clean Mo(110) surface after addition of 4.8 F/nm², recoil ejection of MoF from the surface, kick along the outward normal to the group MoF as a whole with ligands that it shared with its neighbours, which has 10 Mo-Mo, 1 Mo-F and 2 F-Mo bonds to the surface and whose Mo lies 1.37 Å below the highest atom, 0.84 nm² cell at 0 K, one trajectory after a recoil of 9.81 eV by r2SCAN molecular dynamics → maximum magnitude of the restoring force acting on the outgoing MoF 5.12 eV/Å, Δz(MoF) at peak force 0.74 Å, MoF desorption angle, measured from the normal as it comes clear 46 degrees, surface-parallel component of the MoF translational energy at escape 0.26 eV, rotational and vibrational kinetic energy of MoF on leaving the surface 0.21 eV, total kinetic energy of the slab atoms at the moment the MoF comes clear 1.23 eV